Au4C3 (R-3m)
functional: DFT-PBEsol
density of states within about 0.2 eV of the Fermi level: 0.419 states/eV per atom

tetragonal NaMnP (P4/nmm)
functional: MACE-MPA-0 (machine-learned potential)
formation energy: -0.47 eV/atom

Ga4P2AsSb (R3m)
functional: PET-OMat-S (machine-learned potential)
remark: without LO-TO splitting
highest zone-center phonon frequency: 346 cm-1

Zr2WMo3N6 (P3m1), -2% biaxial strain in the (11-20) plane
functional: DFT-r2SCAN
strain normal to the (11-20) plane: 1.632 %

gamma-gallium(II) selenide (R3m), (0001) biaxial strain, ε$_{∥}$ = +3%, ε$_{⊥}$ = 0
functional: PBE+D3(BJ)
mean distance to the nearest neighbour: 2.490 Å
shortest distance from Ga to its first shell of neighbours: 2.463 Å
longest distance from Ga to its first shell of neighbours: 2.518 Å

MnS2 (Pnnm), +1.5% biaxial strain in the (001) plane
functional: DFT-PBE
net magnetic moment: 0.00 μB/atom

rhombohedral ordered Al$_{0.5}$In$_{0.5}$GaO$_{3}$ (R3)
functional: DFT-PBEsol
formation energy: -2.14 eV/atom

tetragonal LaPd$_{2}$Ge$_{2}$ (I4/mmm), uniaxial [001] strain of -1.5%
functional: SevenNet-l3i5 (machine-learned potential)
energy relative to the unstrained cell: 0.730 meV/atom
uniaxial stress, positive in tension: -0.773 GPa